First-principles data

- Ca3In8Mg3 in C2/m, neutral v(Mg) (next to 6 In and 2 Mg), cell size N_atoms = 28: HSE06 density of electronic states g(E) within roughly 0.4 eV on either side of the Fermi level 0.293 states/eV per atom
- ZrNi5As in P4/mmm: HSE12 density of electronic states g(E) within roughly 0.4 eV on either side of the Fermi level 0.283 states/eV per atom
- Ca4Co3Mg2Rh in C2: HSE06 density of electronic states g(E) within roughly 0.4 eV on either side of the Fermi level 0.450 states/eV per atom, spin polarisation of the electronic states near the Fermi level -15.77 %, maximum local spin moment 2.031 Bohr magnetons
- C2SeY2 in P-1: HSE06 density of electronic states g(E) within roughly 0.4 eV on either side of the Fermi level 0.202 states/eV per atom